| compound | symmetry | method | result |
|---|---|---|---|
| CaZr2IrO8 | Cmmm, No. 65 | r²SCAN shifted to the HSE06 gap | refractive index n (λ → ∞) 2.59; high-frequency dielectric constant ε_∞ 6.73; real refractive index (589 nm) 3.78; Δn (long-wavelength limit) 0.296; birefringence Δn at 589 nm 1.372; lowest photon energy with direct absorption coefficient α_dir ≥ 1 μm⁻¹ 1.87 eV |
| ordered K0.5Li0.5BeF3 | C2/c, No. 15 | r²SCAN shifted to the HSE06 gap | refractive index n (λ → ∞) 1.37; high-frequency dielectric constant ε_∞ 1.89; real refractive index (589 nm) 1.38; Δn (long-wavelength limit) 0.003; birefringence Δn at 589 nm 0.003; Abbe number V_d 140 |
| RbPbTmBr6 | P312, No. 149 | r²SCAN+rVV10 shifted to the HSE06 gap | refractive index n (λ → ∞) 1.86; high-frequency dielectric constant ε_∞ 3.45; real refractive index (589 nm) 1.91; Δn (long-wavelength limit) 0.048; birefringence Δn at 589 nm 0.057; Abbe number V_d 22 |
| Ac(CN2)F | P2_1/m, No. 11 | r²SCAN shifted to the HSE06 gap | refractive index n (λ → ∞) 1.93; high-frequency dielectric constant ε_∞ 3.73; real refractive index (589 nm) 1.97; Δn (long-wavelength limit) 0.485; birefringence Δn at 589 nm 0.531; Abbe number V_d 35 |
| SrAg2F6 | Cmcm, No. 63 | r²SCAN shifted to the HSE06 gap | refractive index n (λ → ∞) 1.65; high-frequency dielectric constant ε_∞ 2.72; real refractive index (589 nm) 1.71; Δn (long-wavelength limit) 0.165; birefringence Δn at 589 nm 0.208; Abbe number V_d 11 |
| KPtIO6 | P312, No. 149 | r²SCAN shifted to the HSE06 gap | refractive index n (λ → ∞) 1.97; high-frequency dielectric constant ε_∞ 3.88; real refractive index (589 nm) 2.03; Δn (long-wavelength limit) 0.228; birefringence Δn at 589 nm 0.266; Abbe number V_d 22 |
| Cs2LiAsBr6 | Fm-3m | r²SCAN+rVV10 shifted to the HSE06 gap | refractive index n (λ → ∞) 2.12; high-frequency dielectric constant ε_∞ 4.51; real refractive index (589 nm) 2.26; Abbe number V_d 10; lowest photon energy with direct absorption coefficient α_dir ≥ 1 μm⁻¹ 3.46 eV; theoretical absorption onset relative to the band gap 0.46 eV |
| CoPO4 | I-4, No. 82 | r²SCAN+U shifted to the HSE06 gap | refractive index n (λ → ∞) 1.74; high-frequency dielectric constant ε_∞ 3.03; real refractive index (589 nm) 1.83; Δn (long-wavelength limit) 0.038; birefringence Δn at 589 nm 0.041; Abbe number V_d 9.0 |
| FeGaCl5 | C2/c, No. 15 | r²SCAN+U+rVV10 shifted to the HSE06 gap | refractive index n (λ → ∞) 1.80; high-frequency dielectric constant ε_∞ 3.24; real refractive index (589 nm) 1.84; Δn (long-wavelength limit) 0.052; birefringence Δn at 589 nm 0.062; Abbe number V_d 31 |
| Na2ZnU2(C2O4)6·4H2O | P-1, No. 2 | r²SCAN+U shifted to the HSE06 gap | refractive index n (λ → ∞) 1.67; high-frequency dielectric constant ε_∞ 2.78; real refractive index (589 nm) 1.69; Δn (long-wavelength limit) 0.074; birefringence Δn at 589 nm 0.084; Abbe number V_d 36 |
| Ba5Ru2O10 | C222_1, No. 20 | r²SCAN shifted to the HSE06 gap | refractive index n (λ → ∞) 2.21; high-frequency dielectric constant ε_∞ 4.88; real refractive index (589 nm) 2.35; Δn (long-wavelength limit) 0.107; birefringence Δn at 589 nm 0.166; lowest photon energy with direct absorption coefficient α_dir ≥ 1 μm⁻¹ 2.70 eV |
| CoPaO4 | P4/nbm, No. 125 | r²SCAN+U shifted to the HSE06 gap | refractive index n (λ → ∞) 2.39; high-frequency dielectric constant ε_∞ 5.73; real refractive index (589 nm) 2.54; Δn (long-wavelength limit) 0.006; birefringence Δn at 589 nm 0.002; Abbe number V_d 11 |
| Sr2Ni(BO3)2 | C2/m | r²SCAN+U shifted to the HSE06 gap | refractive index n (λ → ∞) 1.76; high-frequency dielectric constant ε_∞ 3.11; real refractive index (589 nm) 1.78; Δn (long-wavelength limit) 0.063; birefringence Δn at 589 nm 0.065; Abbe number V_d 59 |
| Fe2TiSi | Fm-3m, No. 225 | r²SCAN shifted to the HSE06 gap | refractive index n (λ → ∞) 4.25; high-frequency dielectric constant ε_∞ 18.0; real refractive index (589 nm) 5.20; lowest photon energy with direct absorption coefficient α_dir ≥ 1 μm⁻¹ 2.10 eV; theoretical absorption onset relative to the band gap 0.18 eV; lowest photon energy with direct absorption coefficient α_dir ≥ 10 μm⁻¹ 2.43 eV |
| Mg2ZnAs2 | P3m1, No. 156 | r²SCAN shifted to the HSE06 gap | refractive index n (λ → ∞) 3.25; high-frequency dielectric constant ε_∞ 10.6; real refractive index (589 nm) 3.79; Δn (long-wavelength limit) 0.097; birefringence Δn at 589 nm 0.180; lowest photon energy with direct absorption coefficient α_dir ≥ 1 μm⁻¹ 1.55 eV |
| Ba6Y2Ti4O17 | P6_3/mmc, No. 194 | r²SCAN shifted to the HSE06 gap | refractive index n (λ → ∞) 1.98; high-frequency dielectric constant ε_∞ 3.93; real refractive index (589 nm) 2.02; Δn (long-wavelength limit) 0.051; birefringence Δn at 589 nm 0.055; Abbe number V_d 33 |
| α-GaGeTe | - | r²SCAN+rVV10 shifted to the HSE06 gap | refractive index n (λ → ∞) 3.24; high-frequency dielectric constant ε_∞ 10.5; real refractive index (589 nm) 3.71; Δn (long-wavelength limit) 0.108; birefringence Δn at 589 nm 0.017; lowest photon energy with direct absorption coefficient α_dir ≥ 1 μm⁻¹ 1.65 eV |
| Na2ReF6 | P4_2/mnm, No. 136 | r²SCAN shifted to the HSE06 gap | refractive index n (λ → ∞) 1.47; high-frequency dielectric constant ε_∞ 2.15; real refractive index (589 nm) 1.48; Δn (long-wavelength limit) 0.022; birefringence Δn at 589 nm 0.023; Abbe number V_d 69 |
| (HCl)(HI) | Cm, No. 8 | r²SCAN+rVV10 shifted to the HSE06 gap | refractive index n (λ → ∞) 1.72; high-frequency dielectric constant ε_∞ 2.95; real refractive index (589 nm) 1.75; Δn (long-wavelength limit) 0.185; birefringence Δn at 589 nm 0.200; Abbe number V_d 33 |
| Hg11Ga4P4Cl16 | C2/m, No. 12 | r²SCAN+rVV10 shifted to the HSE06 gap | refractive index n (λ → ∞) 2.17; high-frequency dielectric constant ε_∞ 4.71; real refractive index (589 nm) 2.34; Δn (long-wavelength limit) 0.367; birefringence Δn at 589 nm 0.586; Abbe number V_d 7.3 |
| C17H17BrClNO3 | P-1, No. 2 | r²SCAN+rVV10 shifted to the HSE06 gap | refractive index n (λ → ∞) 1.75; high-frequency dielectric constant ε_∞ 3.07; real refractive index (589 nm) 1.79; Δn (long-wavelength limit) 0.050; birefringence Δn at 589 nm 0.052; Abbe number V_d 24 |
| C18H14Cl2OTi | P-1, No. 2 | r²SCAN+rVV10 shifted to the HSE06 gap | refractive index n (λ → ∞) 1.86; high-frequency dielectric constant ε_∞ 3.45; real refractive index (589 nm) 1.93; Δn (long-wavelength limit) 0.138; birefringence Δn at 589 nm 0.179; Abbe number V_d 15 |
| KBiSnI6 | P312, No. 149 | r²SCAN+rVV10 shifted to the HSE06 gap | refractive index n (λ → ∞) 2.33; high-frequency dielectric constant ε_∞ 5.42; real refractive index (589 nm) 2.54; Δn (long-wavelength limit) 0.030; birefringence Δn at 589 nm 0.058; lowest photon energy with direct absorption coefficient α_dir ≥ 1 μm⁻¹ 2.76 eV |
| SrCaSn | Pnma, No. 62 | r²SCAN shifted to the HSE06 gap | refractive index n (λ → ∞) 3.66; high-frequency dielectric constant ε_∞ 13.4; real refractive index (589 nm) 3.96; Δn (long-wavelength limit) 0.023; birefringence Δn at 589 nm 0.871; lowest photon energy with direct absorption coefficient α_dir ≥ 1 μm⁻¹ 0.91 eV |
| Hg2SiTe4 | I-4, No. 82 | r²SCAN+rVV10 shifted to the HSE06 gap | refractive index n (λ → ∞) 3.30; high-frequency dielectric constant ε_∞ 10.9; real refractive index (589 nm) 4.29; Δn (long-wavelength limit) 0.119; birefringence Δn at 589 nm 0.308; lowest photon energy with direct absorption coefficient α_dir ≥ 1 μm⁻¹ 1.38 eV |
| Cs3Li2ScBr8 | P-3m1, No. 164 | r²SCAN+rVV10 shifted to the HSE06 gap | refractive index n (λ → ∞) 1.74; high-frequency dielectric constant ε_∞ 3.02; real refractive index (589 nm) 1.78; Δn (long-wavelength limit) 0.017; birefringence Δn at 589 nm 0.018; Abbe number V_d 26 |
| KTlIn2Cl4 | P2/m, No. 10 | r²SCAN+rVV10 shifted to the HSE06 gap | refractive index n (λ → ∞) 2.05; high-frequency dielectric constant ε_∞ 4.21; real refractive index (589 nm) 2.18; Δn (long-wavelength limit) 0.004; birefringence Δn at 589 nm 0.010; lowest photon energy with direct absorption coefficient α_dir ≥ 1 μm⁻¹ 2.60 eV |
| Sr2CrPaS6 | P2_1/c, No. 14 | r²SCAN shifted to the HSE06 gap | refractive index n (λ → ∞) 2.64; high-frequency dielectric constant ε_∞ 6.94; real refractive index (589 nm) 2.95; Δn (long-wavelength limit) 0.034; birefringence Δn at 589 nm 0.051; lowest photon energy with direct absorption coefficient α_dir ≥ 1 μm⁻¹ 2.60 eV |
| TlPuSe2 | R-3m, No. 166 | r²SCAN+rVV10 shifted to the HSE06 gap | refractive index n (λ → ∞) 2.60; high-frequency dielectric constant ε_∞ 6.78; real refractive index (589 nm) 2.82; Δn (long-wavelength limit) 0.123; birefringence Δn at 589 nm 0.256; lowest photon energy with direct absorption coefficient α_dir ≥ 1 μm⁻¹ 2.49 eV |
| Ba2YV2F11 | P3_2, No. 145 | r²SCAN+U shifted to the HSE06 gap | refractive index n (λ → ∞) 1.56; high-frequency dielectric constant ε_∞ 2.43; real refractive index (589 nm) 1.57; Δn (long-wavelength limit) 0.003; birefringence Δn at 589 nm 0.004; Abbe number V_d 65 |
| CsSrHF2 | P4/mmm, No. 123 | r²SCAN shifted to the HSE06 gap | refractive index n (λ → ∞) 1.56; high-frequency dielectric constant ε_∞ 2.44; real refractive index (589 nm) 1.58; Δn (long-wavelength limit) 0.002; birefringence Δn at 589 nm 0.005; Abbe number V_d 39 |
| C11H9ClCuN9 | P21/m | r²SCAN+rVV10 shifted to the HSE06 gap | refractive index n (λ → ∞) 3.12; high-frequency dielectric constant ε_∞ 9.72; real refractive index (589 nm) 2.07; Δn (long-wavelength limit) 2.610; birefringence Δn at 589 nm 0.804; lowest photon energy with direct absorption coefficient α_dir ≥ 1 μm⁻¹ 0.42 eV |